Calculated properties

Formula & Symmetry & Functional & Volume [A^3/atom] \\
\hline
rhombohedral CNbSiZr & R3m & DFT-PBE & 15.2 \\